* C₁₂H₁₄CuN₄O₅ (C2): r²SCAN+rVV10 and HSE06 (remark: signs depend on the cell's orientation) piezoelectric stress coefficient e14 0.05 C/m2, piezoelectric stress coefficient e16 0.05 C/m2, piezoelectric stress coefficient e21 0.03 C/m2, piezoelectric stress coefficient e22 -0.13 C/m2, piezoelectric stress coefficient e23 -0.03 C/m2, piezoelectric stress coefficient e25 0.04 C/m2
* Al₄Y₂Sr₆O₁₅ (C2): r2SCAN meta-GGA (remark: signs depend on the cell's orientation) piezoelectric stress coefficient e14 -0.16 C/m2, piezoelectric stress coefficient e16 0.35 C/m2, piezoelectric stress coefficient e21 0.33 C/m2, piezoelectric stress coefficient e22 0.39 C/m2, piezoelectric stress coefficient e23 -0.09 C/m2, piezoelectric stress coefficient e25 0.11 C/m2
* InMn₂AgSe₄ (I4̄2m): r²SCAN+rVV10 and HSE06 (remark: signs depend on the cell's orientation) piezoelectric stress coefficient e14 -0.18 C/m2, piezoelectric stress coefficient e36 -0.15 C/m2
* RhSi3P2 (P1): r2SCAN meta-GGA (remark: signs depend on the cell's orientation) piezoelectric stress coefficient e31 -0.02 C/m2, piezoelectric stress coefficient e32 0.01 C/m2, piezoelectric stress coefficient e33 -0.03 C/m2, piezoelectric stress coefficient e34 -0.05 C/m2, piezoelectric stress coefficient e35 -0.04 C/m2, piezoelectric stress coefficient e36 -0.04 C/m2
* ordered ZnSiSb₀.₅As₁.₅ (C2): r2SCAN meta-GGA (remark: signs depend on the cell's orientation) piezoelectric stress coefficient e14 0.13 C/m2, piezoelectric stress coefficient e16 -0.10 C/m2, piezoelectric stress coefficient e21 -0.04 C/m2, piezoelectric stress coefficient e22 -0.01 C/m2, piezoelectric stress coefficient e23 0.06 C/m2, piezoelectric stress coefficient e25 0.05 C/m2
* ZnTiN2 (I-42d): r2SCAN meta-GGA (remark: signs depend on the cell's orientation) piezoelectric stress coefficient e14 -0.06 C/m2, piezoelectric stress coefficient e36 -0.32 C/m2
* langasite-type STGS: r2SCAN meta-GGA (remark: signs depend on the cell's orientation) piezoelectric stress coefficient e11 -0.39 C/m2, piezoelectric stress coefficient e14 -0.07 C/m2
* GaInSiF₆ (P3m1): r2SCAN meta-GGA (remark: signs depend on the cell's orientation) piezoelectric stress coefficient e15 -0.13 C/m2, piezoelectric stress coefficient e22 -0.16 C/m2, piezoelectric stress coefficient e31 1.02 C/m2, piezoelectric stress coefficient e33 0.67 C/m2
* GaMnSm₃S₇ (P6₃): r²SCAN and HSE06 (remark: signs depend on the cell's orientation) piezoelectric stress coefficient e14 -0.02 C/m2, piezoelectric stress coefficient e15 0.07 C/m2, piezoelectric stress coefficient e31 0.06 C/m2, piezoelectric stress coefficient e33 -1.42 C/m2
* Ti₃MgLa₂Sr₂O₁₂ (P1): r2SCAN meta-GGA (remark: signs depend on the cell's orientation) piezoelectric stress coefficient e21 0.80 C/m2, piezoelectric stress coefficient e22 -1.18 C/m2, piezoelectric stress coefficient e23 -0.35 C/m2, piezoelectric stress coefficient e24 0.03 C/m2, piezoelectric stress coefficient e25 0.06 C/m2, piezoelectric stress coefficient e26 -2.47 C/m2
* bismuth vanadate (C2): r2SCAN meta-GGA (remark: signs depend on the cell's orientation) piezoelectric stress coefficient e14 0.01 C/m2, piezoelectric stress coefficient e16 0.70 C/m2, piezoelectric stress coefficient e21 1.09 C/m2, piezoelectric stress coefficient e22 1.00 C/m2, piezoelectric stress coefficient e23 1.05 C/m2, piezoelectric stress coefficient e25 0.39 C/m2
* ordered Sr₀.₅Ca₀.₅AlSiN₃ (P1): r2SCAN meta-GGA (remark: signs depend on the cell's orientation) piezoelectric stress coefficient e31 0.19 C/m2, piezoelectric stress coefficient e32 -0.39 C/m2, piezoelectric stress coefficient e33 -0.61 C/m2, piezoelectric stress coefficient e34 0.01 C/m2, piezoelectric stress coefficient e35 -0.35 C/m2, piezoelectric stress coefficient e36 0.30 C/m2